Simulation summary

aqueous [La(NH2OH)(H2O)7]³⁺, dodecahedral, singlet, ligand bound by 1 O on N, protonated at amine N; ligand, in any protonation state: hydroxylamine by ωB97M-V/SMD//B3LYP-D4 with no outer waters => La IAO atomic charge 1.76 e, IAO charge on the NH2OH ligand 0.22 e, IAO group charge averaged over the water ligands 0.14 e, max q_IAO(H) 0.430 e
substitutional chlorine impurity (Cl_O) in amorphous InGaZnO4 prepared by melt quenching at 270 K/ps, O site originally coordinated by two Ga at 1.82 and 1.84 Å and one In at 2.31 Å by r²SCAN (remark: a learned potential made the glass; not checked against measurements; one site in one model; may include the glass's own relaxation; includes a lasting rearrangement of the glass) => trap depth Ec − Et (1−/1+) -0.46 eV
α-Al2O3, Al-vacancy-assisted migration of Al-site Zn, path: the lowest for long-range travel along one line, charge -4 by GGA-PBEsol (remark: the pair may not be bound; not checked against measurements) => migration barrier Em 2.25 eV
pristine Mo(110), reaction C2H5S* + H2 → EtSH + H* at a full inhibitor layer of ethanethiol (bound by EtSH → C2H5S* + ½ H2; 5.9 per nm²), 1.54 nm² supercell, gas pressure 10 Pa by transition-state theory on optB88-vdW//r2SCAN+rVV10 (remark: r2SCAN+rVV10 missed its lab check on layers' densities and losses; with estimated vibrations) => EA (Arrhenius) for volatile product desorption at 250 °C 0.70 eV, log10 of the desorption rate constant of the gaseous product in s⁻¹ at 250 °C 11.3
amorphous mixed oxide of indium, gallium and zinc in the atomic proportions 10:1:1, O atom (neighbours In at 2.09 Å (which has 5 O), In at 2.15 Å (5 O), In at 2.31 Å (5 O), In at 2.51 Å (5 O); 2.47 Å from the defect) at an O vacancy (charge +2; the missing O was bonded to 4 In; nearest metals In at 2.2 Å, In at 2.5 Å, In at 2.6 Å, In at 2.6 Å and In at 3.7 Å) by r²SCAN (remark: such values missed their lab check; a learned potential made the glass) => ¹⁷O quadrupole coupling constant (C_Q) -3.87 MHz, asymmetry parameter of the nuclear quadrupole interaction 0.80
SiO2 (amorphous, dried, strained and exposed Si, free OH: 1.4/nm²), reacted InMe3 (split into C2H6In (on O) and CH3 (on Si)), at a coverage of 0.69/nm² by r2SCAN on r2SCAN+rVV10 geometries (remark: one small patch, and a learned potential made the glass; the surface is metastable, as it has a lower form; other products may be lower) => ΔE_vac (adsorbate-covered minus adsorbate-free surface) -0.64 eV
isolated system of one neutral strontium atom and one neutral platinum atom, lowest state found, E(AB) − E(A) − E(B) by scalar-relativistic LDA (remark: not checked against measurements; lacks spin-orbit coupling, which matters here) => interaction energy at a separation of 1.8 Å 0.122 eV, interaction energy at a separation of 2 Å -3.535 eV, interaction energy at a separation of 2.2 Å -4.793 eV
oxidative addition reaction Ni(CO)3 + HCl → NiHCl(CO)3 in the gas phase by ωB97X-D3(BJ) => charge on the nickel centre in the product by Hirshfeld partitioning 0.01 e
isolated system of one neutral carbon atom and one neutral rhenium atom, lowest electronic state found, head-on collision, vs. center-of-mass energy by scalar-relativistic CCSD(T) (remark: not checked against measurements; lacks spin-orbit coupling, which matters here) => internuclear separation at closest approach for E = 1 eV 1.322 angstrom, internuclear separation at closest approach for E = 3 eV 1.283 angstrom, internuclear separation at closest approach for E = 10 eV 1.188 angstrom, internuclear separation at closest approach for E = 30 eV 1.043 angstrom, internuclear separation at closest approach for E = 100 eV 0.840 angstrom
Cl_O in amorphous In-Ga-Zn-O (In:Ga:Zn = 1:2:1), O site originally coordinated by Zn (1.99 Å), two In (2.16 and 2.23 Å) and Ga (2.18 Å) by r²SCAN (remark: a learned potential made the glass; not checked against measurements; one site in one model; in a larger cell the conduction band may take its electrons; includes a lasting rearrangement of the glass) => trap depth Ec − Et (1−/1+) -0.34 eV
amorphous oxide of In and Zn in the atomic ratio 1:3, O atom (neighbours Zn at 1.97 Å (which has 4 O), Zn at 2.01 Å (4 O), Zn at 2.01 Å (4 O), Zn at 2.07 Å (4 O); 2.76 Å from the defect) at interstitial H (charge -1; as H on metal; nearest metals Zn at 1.6 Å, Zn at 1.9 Å, In at 2.7 Å, Zn at 2.9 Å and Zn at 2.9 Å) by LAK on r2SCAN geometries (remark: such values missed their lab check; a learned potential made the glass; usually not the lowest form at this charge; includes a lasting rearrangement of the glass) => ¹⁷O quadrupole coupling constant (C_Q) 4.36 MHz, asymmetry parameter of the nuclear quadrupole interaction 0.09
Zr(NEtMe)4 adsorbed on bare NiSi(010), in the setting Pnma, whose b is the shortest axis, coverage 0.44 per nm², intact by rev-vdW-DF2 (remark: partly dissociated, with a bond stretched by over 18%; the thin slab distorts; the surface is metastable, as it has a lower form) => shortest adsorbate–surface Zr–Ni distance 2.96 angstrom
Nb on Si's site in a stack of amorphous SiO2 between Ru(0001) electrodes with 1.1 more O per nm², 2.5 Å from the electrode's outer plane at interface 1, at a site bonded to 4 O, 10.5×10¹³ per cm² by r²SCAN (remark: one site in one model; only its sign was checked against measurements) => change in n-type Schottky barrier height, ΔSBH_n (positive with rising EWF) -0.22 eV
isolated system of one neutral boron atom and one neutral titanium atom, lowest state found, E(AB) − E(A) − E(B) by scalar-relativistic MP2 (remark: not checked against measurements) => interaction energy at a separation of 0.35 Å 724.2 eV, interaction energy at a separation of 0.4 Å 519.2 eV, interaction energy at a separation of 0.45 Å 385.2 eV, interaction energy at a separation of 0.5 Å 292.9 eV, interaction energy at a separation of 0.6 Å 172.8 eV, interaction energy at a separation of 0.7 Å 99.64 eV
surface reaction TaCl5* + AlCl2* ⟶ TaCl4* + AlCl3* on the Al-terminated Al3Ta(110) slab by r2SCAN+rVV10//rev-vdW-DF2 (remark: the same calculation in rev-vdW-DF2 missed its lab check) => activation barrier with respect to the separately adsorbed reactants 0.03 eV
gas-phase ion-pair dissociation e⁻ + WO2(NH2)2 → WO(NH2)2⁺ + O⁻ + e⁻ by CCSD(T)//ωB97X-D3(BJ) (remark: not checked against measurements) => thermochemical threshold at 0 K 12.88 eV
dissociative ionization of gaseous CF3SH into CF3S + H⁺ + 2 e⁻ by electron impact, parent molecule: trifluoromethanethiol by B2GP-PLYP-D3(BJ)//ωB97X-D3(BJ) (remark: not checked against measurements) => thermochemical threshold at 0 K 17.32 eV
gas-phase dissociative ionization e⁻ + Hf(MeCp)Me(OMe) → HfMe(OMe)⁺ + MeCp + 2 e⁻ by ωB97M-V//ωB97X-D3(BJ) (remark: not checked against measurements) => thermochemical threshold at 0 K 10.63 eV
SiI2OCH3(a) → SiIOCH3(a) + I(a) on the Si-terminated (10-12) face of TaSi2 by harmonic transition-state theory on RPBE//rev-vdW-DF2 (remark: a pose with a barely broken bond is lower; the surface itself rearranges) => log10(k_rev/s⁻¹) at 300 °C, per site at unit coverages 8.9
rutile TiO2 with 1 Ti replaced by Sr and 2 by Ta in a supercell of 8 formula units, energetically most favorable arrangement found, stress-free monoclinic cell (Cm) by GGA-PBEsol (remark: not checked against measurements) => computed VBM–CBM gap 2.59 eV
wurtzite GaN with Sb on 16.7% of the cation sites, stress-free, one quasi-random Ga40Sb8N48 cell by r²SCAN (remark: the same calculation in r2SCAN+rVV10 missed its lab check; the gap is narrow, which makes responses unsure) => electronic dielectric constant in the basal plane 8.07, ion-clamped dielectric constant parallel to c 8.97
isolated system of one neutral sodium atom and one neutral manganese atom, lowest state found, E(AB) − E(A) − E(B) by scalar-relativistic MP2 (remark: not checked against measurements) => interaction energy at a separation of 1 Å 55.76 eV, interaction energy at a separation of 1.1 Å 36.85 eV, interaction energy at a separation of 1.2 Å 24.62 eV, interaction energy at a separation of 1.3 Å 16.75 eV, interaction energy at a separation of 1.4 Å 11.58 eV, interaction energy at a separation of 1.5 Å 8.649 eV
Ir (Fm-3m), step along [010] on the (100) surface, unreconstructed, one layer high, from the vicinal (701) surface with terraces 13.4 Å wide by LDA on rescaled PBEsol geometries (remark: such dipoles came out smaller than the few measured ones) => step-edge dipole p_step per unit cell along the step (positive if the work function drops) 0.255 D
Ru(10-15) slab with a CHC adsorbate layer, slab area 1.35 × 10⁻¹⁴ cm² per cell by rev-vdW-DF2 => work function of the adsorbate-covered surface at 0.7 per nm² 4.79 eV, average Bader charge per adsorbate at a coverage of 0.7 nm⁻² -0.76 e, work function of the adsorbate-covered surface at 3.0 per nm² 4.58 eV, average Bader charge per adsorbate at a coverage of 3.0 nm⁻² -0.76 e, work function of the adsorbate-covered surface at 4.4 per nm² 4.44 eV, average Bader charge per adsorbate at a coverage of 4.4 nm⁻² -0.71 e